{"formula": "AlPSSe3", "sg": "P1, #1", "case": "substitutional I impurity at the S site (IS), site fraction 1/8", "xc": "WC", "net spin magnetisation per cell [μB]": 1, "largest local spin magnetic moment μ_spin [μB]": 0.170}
{"formula": "PtAuAl2", "sg": "P21/c", "xc": "DFT (PBEsol)", "remark": "doubtful: it relaxed to a cell whose proportions differ from the given one's by over 8%", "average volume per atom [Å^3/atom]": 16.2}
{"formula": "Ta2Nb2W5", "sg": "Immm", "xc": "r2SCAN meta-GGA", "average DOS within approximately ±0.4 eV of the Fermi level [states/eV per atom]": 0.643, "alloy formation enthalpy from the I4/mmm parent compounds Nb4W5 and Ta4W5 [meV per atom]": 0.308}
{"formula": "ScInTe2", "sg": "R3m, #160", "case": "neutral Te vacancy (VTe) (site 1 of 2), 28-site supercell, all Δμ = 0 relative to the elemental phases", "xc": "DFT (PBEsol)", "defect formation enthalpy ΔHf [eV]": 2.85}